At the LDA level, SrBeSbH (P3m1) shows a polycrystalline shear modulus in the Voigt-Reuss-Hill approximation of 46.22 GPa, a Hill-averaged Young's modulus of 109.4 GPa, an elastic stiffness constant C11 of 141.1 GPa, an elastic stiffness constant C12 of 28.54 GPa and an elastic stiffness constant C13 of 27.53 GPa. According to PBEsol, sodium thioarsenate (#31) has a polycrystalline shear modulus in the Voigt-Reuss-Hill approximation of 5.03 GPa, a Hill-averaged Young's modulus of 14.06 GPa, a Hill-averaged Poisson ratio of 0.398, a polycrystalline longitudinal sound velocity of 3.755 km s⁻¹ and a S-wave velocity of the polycrystalline material of 1.548 km s⁻¹. At the PET-OMat-S (machine-learned potential) level, Ag2ScSn (#123) shows a polycrystalline shear modulus in the Voigt-Reuss-Hill approximation of 25.94 GPa, a Hill-averaged Young's modulus of 69.70 GPa, an elastic stiffness constant C11 of 99.88 GPa, an elastic stiffness constant C12 of 74.49 GPa, an elastic stiffness constant C13 of 61.55 GPa and an elastic stiffness constant C33 of 82.33 GPa. According to PET-OMat-S (machine-learned potential), La3Tl2Zn (#164) has a polycrystalline shear modulus in the Voigt-Reuss-Hill approximation of 11.72 GPa, a Hill-averaged Young's modulus of 32.20 GPa, a Γ-point frequency of the computational cell's topmost phonon branch of 106.4 1/cm, an alloy formation enthalpy from the Pm-3m parent compounds LaTl and LaZn of 21.71 meV atom⁻¹, a Hill-averaged Poisson ratio of 0.373 and a polycrystalline longitudinal sound velocity of 2.672 km s⁻¹. At the PBEsol level, Al4N3P (#215) shows a polycrystalline shear modulus in the Voigt-Reuss-Hill approximation of 82.24 GPa, a Hill-averaged Young's modulus of 209.8 GPa, an elastic stiffness constant C11 of 224.5 GPa, an elastic stiffness constant C12 of 121.4 GPa, an elastic stiffness constant C44 of 112.5 GPa and a Hill-averaged Poisson ratio of 0.276. At the vdW-DF3-opt2 level, O8Sr6Zr (#225) shows a polycrystalline shear modulus in the Voigt-Reuss-Hill approximation of 58.32 GPa, a Hill-averaged Young's modulus of 144.3 GPa, an elastic stiffness constant C11 of 175.2 GPa, an elastic stiffness constant C12 of 49.66 GPa and an elastic stiffness constant C44 of 55.54 GPa. According to PET-OMAD-S (machine-learned potential), ScInN2 (R-3m) has a polycrystalline shear modulus in the Voigt-Reuss-Hill approximation of 102.8 GPa, a Hill-averaged Young's modulus of 258.6 GPa, an elastic stiffness constant C11 of 353.4 GPa, an elastic stiffness constant C12 of 110.0 GPa, an elastic stiffness constant C13 of 87.66 GPa and an elastic stiffness constant C33 of 328.9 GPa. According to PBEsol, HfTeH2 (Pmn21) has a polycrystalline shear modulus in the Voigt-Reuss-Hill approximation of 68.75 GPa, a Hill-averaged Young's modulus of 166.0 GPa, a Hill-averaged Poisson ratio of 0.207, a polycrystalline longitudinal sound velocity of 4.398 km s⁻¹, a S-wave velocity of the polycrystalline material of 2.672 km s⁻¹ and a Debye temperature (elastic) of 371.1 K.